Calculated properties

- Sc₃BAlN₅ [Cm, monoclinic]: PBEsol bulk modulus 185 GPa
- Li₂BiVO₆ [R3, rhombohedral]: PET-MAD-S 1.6+D3(BJ) (machine-learned potential) bulk modulus 115 GPa